Simulation summary

monoclinic HfO2(001) on amorphous SiO2, Hf atom (bonded to 1 H at 2.00 Å and 7 O at 2.06 to 2.31 Å; bonded to the added H; 4.1 Å into the monoclinic HfO2 from the interface) at interstitial H (charge -1; 4.5 Å into the monoclinic HfO2 from the interface) in a stack by r2SCAN ΔSCF on HSE06 geometries (remark: atoms' shifts narrowly missed their lab check; one small model of the interface; the frozen core made Hf's shifts 21% too large in test molecules) → ΔBE of Hf 4f (reference: mean line inside monoclinic HfO$_{2}$, defect absent) -0.53 eV
monoclinic HfO2 (space group P21/c), interstitial N next to interstitial N, charge +2, on the O site with 3 Hf at 2.04 to 2.14 Å, atom: Hf with 7 O at 2.00 to 2.24 Å and 2 N at 2.74 to 2.82 Å, 2.7 Å from the defect by PBEsol ΔSCF on r2SCAN geometries (remark: such values missed their lab check, which had only other elements; the frozen core may make Hf's shifts 10 to 20% too large) → change in hafnium 4f binding energy from its perfect-crystal value 0.61 eV
amorphous HfO2 between TiN(001) electrodes with 5.2 more O per nm², Hf atom (bonded to 7 O at 2.06 to 2.34 Å and 1 N at 2.75 Å; bonded to the added N; 3.4 Å into the amorphous HfO2 from the electrode's outer plane) at N on O's site (2.1 Å into the amorphous HfO2 from the electrode's outer plane) in a stack by r2SCAN ΔSCF (remark: atoms' shifts narrowly missed their lab check; one small model of the interface; the stack has a lower, rebuilt form; the shift's zero is unsure by a few tenths of an eV; the frozen core made Hf's shifts 21% too large in test molecules) → shift in the hafnium 4f core-electron binding energy from its mean between 3 and 5.5 Å from the metal in defect-free amorphous HfO$_{2}$ 0.54 eV